r2SCAN predicts that the (01-15) surface of LiNi3Ga4 [R-3m] (no spin) has an electron work function of 4.06 eV.

r2SCAN gives the (10-10) surface of Hf3GeN2 [P63/mmc] an electron work function of 2.95 eV.